Calculated properties

(101) face of alpha-cristobalite SiO2 carrying 4.9 hydroxyls per square nanometre as single silanols, C atom (bonded to 3 C and Sc; one of 2 alike) of intact adsorbed Sc(MeCp)3, coverage 0.61 per nm² / HSE06 ΔSCF on r2SCAN+rVV10 geometries (remark: not checked against measurements; partly dissociated, with a bond stretched by over 18%) / core-level C 1s binding-energy shift (relative to C bonded to 3 C and Sc in gaseous Sc(MeCp)3): -0.29 eV
Ru(0001), with a quarter layer of O in hcp hollows (2×2), C atom (in C6H8Ru; bonded to H, 2 C and Ru; one of 4 alike) of reacted (benzene)(1,3-cyclohexadiene)ruthenium (split into C6H8Ru (on O and Ru) and C6H6 (with no bond to the surface)), coverage 0.99 per nm² / r2SCAN ΔSCF on r2SCAN+rVV10 geometries (remark: not checked against measurements; other products may be lower) / core-level C 1s binding-energy shift (relative to C bonded to H, 2 C and Ru in gaseous Ru(C6H6)(chd), a mean over 4 such atoms, after adding the adsorbate-free surface's work function): -0.22 eV / initial-state part of the C 1s shift (relative to C bonded to H, 2 C and Ru in gaseous Ru(C6H6)(chd), a mean over 4 such atoms, after adding the adsorbate-free surface's work function): 1.94 eV / final-state (screening) part of the C 1s shift (relative to C bonded to H, 2 C and Ru in gaseous Ru(C6H6)(chd), a mean over 4 such atoms, after adding the adsorbate-free surface's work function): -2.16 eV
p(2×2) asymmetric-dimer reconstruction of clean Ge(100), C atom (in C2H6N; bonded to 3 H and N; one of 2 alike) of the adsorbed product of the step Zr(NMe2)4 → Zr(NMe2)3* + NMe2*, coverage 0.78 per nm² / HSE06 ΔSCF on r2SCAN+rVV10 geometries (remark: not checked against measurements; the product may have lower forms) / ΔE_B(C 1s) referenced to the mean of 8 C atoms bonded to 3 H and N in gas-phase TDMAZ: -0.93 eV
bare Si0.5Ge0.5(100), with buckled dimers (p(2×2)), C atom (in CO; bonded to O, and to Si of the surface) of reacted Mo(CO)6 (split into C5MoO5 (on Ge and Si) and CO (on Si)), coverage 0.82 per nm² / HSE06 ΔSCF on r2SCAN+rVV10 geometries (remark: not checked against measurements; one random arrangement of the alloy; other products may be lower; less sure, as electrons probably drifted into a level that the hole pulls down) / C 1s XPS binding-energy shift w.r.t. C bonded to O and Mo in gas-phase hexacarbonylmolybdenum(0): -1.69 eV
(0001) face of wurtzite-structure ZnO after hydroxylation, carrying 5.6 OH bridges per nm², C atom (in C6H15InN; bonded to 3 H and N; one of 2 alike) of the adsorbed product of the step O-H* + InMe2(dmp) → O-InMe(dmp)* + CH4 (dmp = 3-dimethylaminopropyl), coverage 0.92 per nm² / HSE06 ΔSCF on r2SCAN+rVV10 geometries (remark: not checked against measurements; the slab has an unscreened polarization field; the product may have lower forms) / core-level C 1s binding-energy shift (relative to C bonded to 3 H and N in gaseous InMe2(dmp)): -2.23 eV
SiO2/4H-SiC(11-20) stack, C atom (bonded to 4 Si at 1.85 to 1.94 Å; 2.9 Å from the defect's centre; 0.7 Å into the 4H-SiC from the interface) at an O vacancy (charge 0; 2.2 Å into the amorphous SiO2 from the interface) in a stack / PBEsol ΔSCF on HSE06 geometries (remark: atoms' shifts narrowly missed their lab check; one small model of the interface) / C 1s BE shift vs. the same atom without the defect: -0.02 eV / C 1s chemical shift due to initial-state effects, relative to the same atom in the defect-free system: 0.11 eV / final-state component of the C 1s CLS vs. the same atom in the defect-free cell: -0.13 eV
adsorbate-free W(110), C atom (bonded to H and 2 C, and to 2 W of the surface; C-C 1.44 to 1.46 Å, C-surface W 2.54 to 2.62 Å) of intact adsorbed benzotriazole, coverage 0.88 per nm² / PBEsol ΔSCF on r2SCAN+rVV10 geometries (remark: not checked against measurements) / core-level C 1s binding-energy shift (relative to C bonded to H and 2 C in gaseous benzotriazole, 1.38 and 1.41 Å from its heavy neighbours, after adding the adsorbate-free surface's work function): -1.09 eV
OH-terminated m-ZrO2(-111) (4.5 bridging OH nm⁻²), C atom (bonded to 3 H and S) of intact adsorbed MeSH, coverage 0.75 per nm² / HSE06 ΔSCF on r2SCAN+rVV10 geometries (remark: not checked against measurements; at best metastable, as a reacted form is lower) / core-level C 1s binding-energy shift (relative to C bonded to 3 H and S in gaseous MeSH): -1.00 eV
clean TiN(100) surface, C atom (in C4H10Ga; bonded to 2 H, C and Ga; one of 2 alike) of the adsorbed product of the step GaEt3 → GaEt2* + Et*, coverage 0.86 per nm² / PBEsol ΔSCF on r2SCAN+rVV10 geometries (remark: not checked against measurements; the product may have lower forms) / core-level C 1s binding-energy shift (relative to C bonded to 2 H, C and Ga in gaseous GaEt3, after adding the adsorbate-free surface's work function): -2.50 eV
clean (001) face of TiSi2 in the C54 structure, C atom (bonded to 3 H and C; one of 6 alike) of intact adsorbed Ti(OiPr)4, coverage 0.64 per nm² / RPBE ΔSCF on r2SCAN+rVV10 geometries (remark: not checked against measurements; the thin slab distorts; the surface is metastable, as it has a lower form; the hole is probably overscreened in this small cell; a charge-transfer final state, so the main line may lie higher) / core-level C 1s binding-energy shift (relative to C bonded to 3 H and C in gaseous Ti(OiPr)4, after adding the adsorbate-free surface's work function): -1.09 eV
OH-terminated m-HfO2(001) (7.6 bridging OH nm⁻²), C atom (bonded to 3 F and C; C-F 1.32 to 1.38 Å, C-C 1.56 Å) of intact adsorbed hexafluoroacetylacetone (enol), coverage 0.95 per nm² / r2SCAN ΔSCF on r2SCAN+rVV10 geometries (remark: not checked against measurements; at best metastable, as a reacted form is lower) / C 1s core-electron binding energy shift (ΔCEBE) relative to isolated Hhfac (C attached to 3 F and C, bonds to non-H atoms of 1.32, 1.34, 1.35 and 1.54 Å): -0.95 eV / initial-state part of the C 1s shift (relative to C bonded to 3 F and C in gaseous Hhfac, 1.32, 1.34, 1.35 and 1.54 Å from its heavy neighbours): 0.23 eV / final-state (screening) part of the C 1s shift (relative to C bonded to 3 F and C in gaseous Hhfac, 1.32, 1.34, 1.35 and 1.54 Å from its heavy neighbours): -1.18 eV
bare Pnma-NiSi(010) (shortest cell edge along b), C atom (bonded to 3 H and B, and to Si of the surface) of intact adsorbed BMe3, coverage 0.89 per nm² / r2SCAN ΔSCF on r2SCAN+rVV10 geometries (remark: not checked against measurements; the thin slab distorts; the surface is metastable, as it has a lower form) / core-level C 1s binding-energy shift (relative to C bonded to 3 H and B in gaseous BMe3, after adding the adsorbate-free surface's work function): -0.78 eV / initial-state part of the C 1s shift (relative to C bonded to 3 H and B in gaseous BMe3, after adding the adsorbate-free surface's work function): 2.20 eV / final-state (screening) part of the C 1s shift (relative to C bonded to 3 H and B in gaseous BMe3, after adding the adsorbate-free surface's work function): -2.98 eV
hydroxylated α-Al2O3(0001) termination with 15.3 μ-OH/nm², C atom (in a molecule with no bond to the surface; bonded to 2 C and S) of intact adsorbed PhSH, coverage 0.73 per nm² / PBEsol ΔSCF on r2SCAN+rVV10 geometries (remark: not checked against measurements) / core-level C 1s binding-energy shift (relative to C bonded to 2 C and S in gaseous PhSH): -1.14 eV
β-Si3N4 (0001) with surface densities of 6.0 nm⁻² for NH2 and 6.0 nm⁻² for NH, C atom (in C8H21N3Ta; bonded to 2 H, N and C; one of 2 alike) of the adsorbed product of the step N-Ta(NtBu)(NEt2)2* + NH3 → N-Ta(NtBu)(NH2)(NEt2)* + HNEt2 (earlier: Ta(NtBu)(NEt2)3 binds at N-H and loses NEt2 as HNEt2), coverage 0.67 per nm² / PBEsol ΔSCF on r2SCAN+rVV10 geometries (remark: not checked against measurements; the product may have lower forms) / core-level C 1s binding-energy shift (relative to C bonded to 2 H, N and C in gaseous Ta(NtBu)(NEt2)3, a mean over 6 such atoms): -0.75 eV
Pt(111) slab with a p(2×2) array of O adatoms in threefold fcc positions (¼ monolayer), C atom (in CO; bonded to O, and to Pt of the surface) of the adsorbed product of the step Ru(dmbd)(CO)3 → Ru(dmbd)(CO)2* + CO* (dmbd = 2,3-dimethylbutadiene), coverage 0.94 per nm² / r2SCAN ΔSCF on r2SCAN+rVV10 geometries (remark: not checked against measurements; the program warned about the relaxation's electronic state; the product may have lower forms) / C 1s core-level shift (work function of the adsorbate-free surface added) with respect to C bound to O and Ru in gaseous Ru(dmbd)(CO)3: -0.46 eV / initial-state part of the C 1s shift (relative to C bonded to O and Ru in gaseous Ru(dmbd)(CO)3, after adding the adsorbate-free surface's work function): 2.05 eV / final-state (screening) part of the C 1s shift (relative to C bonded to O and Ru in gaseous Ru(dmbd)(CO)3, after adding the adsorbate-free surface's work function): -2.51 eV
bare CoSi2(111), ending in a Si-Co-Si trilayer, C atom (bonded to 3 H and N) of intact adsorbed HNEtMe, coverage 0.91 per nm² / PBEsol ΔSCF on r2SCAN+rVV10 geometries (remark: not checked against measurements) / core-level C 1s binding-energy shift (relative to C bonded to 3 H and N in gaseous HNEtMe, after adding the adsorbate-free surface's work function): -0.15 eV
adsorbate-free Mo(110), C atom (bonded to H, 2 C and Pt, and to Mo of the surface) of intact adsorbed Pt(MeCp)Me3, coverage 0.89 per nm² / RPBE ΔSCF on r2SCAN+rVV10 geometries (remark: not checked against measurements; partly dissociated, with a bond stretched by over 18%) / core-level C 1s binding-energy shift (relative to C bonded to H, 2 C and Pt in gaseous Pt(MeCp)Me3, 1.41, 1.43 and 2.33 Å from its heavy neighbours, after adding the adsorbate-free surface's work function): -1.33 eV
adsorbate-free Ir(111), C atom (in C9H15Pt; bonded to H, 2 C and Pt, and to Ir of the surface; one of 2 alike) of the adsorbed product of the step Pt(MeCp)Me3 → C9H15Pt* + H* (Pt(MeCp)Me3 dissociates at a C-H bond of the ring's methyl), coverage 0.98 per nm² / RPBE ΔSCF on r2SCAN+rVV10 geometries (remark: not checked against measurements; the product may have lower forms) / core-level C 1s binding-energy shift (relative to C bonded to H, 2 C and Pt in gaseous Pt(MeCp)Me3, C-C 1.43 Å, C-Pt 2.33 Å, after adding the adsorbate-free surface's work function): 0.08 eV
4H-SiC (space group P63mc), C on Si's site next to Si on C's site, 4H polytype, charge 0, on the Si site with 4 C at 1.88 to 1.89 Å and the C site with 4 Si at 1.88 to 1.90 Å, atom: C with 3 C at 1.65 to 1.66 Å and 1 Si at 1.85 Å, part of the defect / PBEsol ΔSCF on r2SCAN geometries (remark: such values missed their lab check) / C 1s core-level binding energy shift relative to the average over C sites in the perfect crystal: 2.21 eV
clean Cu2O(111) surface, C atom (in C11H19O2; bonded to 3 H and C; one of 6 alike) of reacted 2,2,6,6-tetramethyl-3,5-heptanedione (enol) (split into C11H19O2 (on Cu) and H (on O)), coverage 0.81 per nm² / r2SCAN ΔSCF on r2SCAN+rVV10 geometries (remark: not checked against measurements; another termination may be more stable; the surface is metastable, as it has a lower form; includes a rearrangement of the slab; other products may be lower) / core-level C 1s binding-energy shift (relative to C bonded to 3 H and C in gaseous Hthd, a mean over 6 such atoms): -0.65 eV / initial-state part of the C 1s shift (relative to C bonded to 3 H and C in gaseous Hthd, a mean over 6 such atoms): 0.86 eV / final-state (screening) part of the C 1s shift (relative to C bonded to 3 H and C in gaseous Hthd, a mean over 6 such atoms): -1.51 eV
bare β-Ga2O3(010), C atom (in C3H9Si; bonded to 3 H and Si; one of 3 alike) of the adsorbed product of the step SiMe3(NMe2) → SiMe3* + NMe2*, coverage 0.73 per nm² / PBEsol ΔSCF on r2SCAN+rVV10 geometries (remark: not checked against measurements; the surface is metastable, as it has a lower form; the product may have lower forms) / C 1s core-level shift (CLS) from the C site with 3 H and one Si as nearest neighbors in an isolated DMATMS molecule: 0.18 eV
adsorbate-free Al(111), C atom (in C4H10AlO; bonded to H, O and 2 C) of the adsorbed product of the step AlMe2(OiPr) → AlMe(OiPr)* + Me*, coverage 0.91 per nm² / RPBE ΔSCF on r2SCAN+rVV10 geometries (remark: not checked against measurements; the product may have lower forms) / core-level C 1s binding-energy shift (relative to C bonded to H, O and 2 C in gaseous AlMe2(OiPr), after adding the adsorbate-free surface's work function): -1.02 eV
clean NiAl(110) surface, C atom (bonded to H and 2 C, and to Ni of the surface; one of 4 alike) of intact adsorbed CpH, coverage 1.08 per nm² / RPBE ΔSCF on r2SCAN+rVV10 geometries (remark: not checked against measurements) / core-level C 1s binding-energy shift (relative to C bonded to H and 2 C in gaseous CpH, a mean over 4 such atoms, after adding the adsorbate-free surface's work function): -1.27 eV
bare Pd(111), C atom (bonded to 3 H and N; one of 8 alike) of intact adsorbed Hf(NMe2)4, coverage 0.95 per nm² / RPBE ΔSCF on r2SCAN+rVV10 geometries (remark: not checked against measurements) / core-level C 1s binding-energy shift (relative to C bonded to 3 H and N in gaseous Hf(NMe2)4, a mean over 8 such atoms, after adding the adsorbate-free surface's work function): -0.98 eV
clean InP(110) surface, C atom (bonded to H and 2 C; one of 3 alike) of intact adsorbed pyridine, coverage 0.68 per nm² / HSE06 ΔSCF on r2SCAN+rVV10 geometries (remark: not checked against measurements; less sure, as electrons probably drifted into a level that the hole pulls down) / C 1s core-level shift relative to C bonded to H and 2 C in gas-phase pyridine, averaged over 3 such atoms: -0.38 eV
gaseous pyrrolidine, C atom (bonded to 2 H, N and C; one of 2 alike), isolated molecule / CCSD(T) with a fixed core hole on r2SCAN+rVV10 geometries / C 1s binding energy shift relative to C bonded to 4 H in gas-phase CH4: 0.32 eV
hexagonal BN, C–B complex (C_N–B_N), at the measured lattice, charge -1, atom: C with 3 B at 1.49 to 1.51 Å, part of the defect / HSE06 ΔSCF on r2SCAN geometries (remark: such values missed their lab check) / C 1s core-level binding energy shift relative to substitutional C on the N site in charge state -1: 0.75 eV
gaseous 1,3-cyclohexadiene (chd), C atom (bonded to 2 H and 2 C; one of 2 alike), isolated molecule / all-electron r2SCAN ΔSCF on r2SCAN+rVV10 geometries / C 1s binding energy shift relative to C bonded to 4 H in gas-phase CH4: -0.16 eV
gaseous difluorocarbene (CF2), C atom (bonded to 2 F), isolated molecule / all-electron r2SCAN ΔSCF on r2SCAN+rVV10 geometries / C 1s binding energy shift relative to C bonded to 4 H in gas-phase CH4: 7.33 eV
hydroxylated (111) surface of bixbyite-type In2O3 with a bridging OH coverage of 3.4 nm⁻², C atom (in C2F3O2; bonded to 3 F and C) of the adsorbed product of the step OH* + CF3COOH → O2CCF3* + H2O, coverage 0.56 per nm² / HSE06 ΔSCF on r2SCAN+rVV10 geometries (remark: not checked against measurements; the product may have lower forms) / C 1s core-electron binding energy shift (ΔCEBE) relative to C bound to 3 F and C in an isolated CF3COOH molecule: -2.12 eV
pristine anatase TiO2(101), C atom (bonded to 3 H and C; one of 2 alike) of intact adsorbed acetylacetone (enol), coverage 0.86 per nm² / HSE06 ΔSCF on r2SCAN+rVV10 geometries (remark: not checked against measurements) / core-level shift of C 1s with respect to the C bonded to 3 H and C in gaseous acetylacetone, averaged over 2 such atoms: -0.19 eV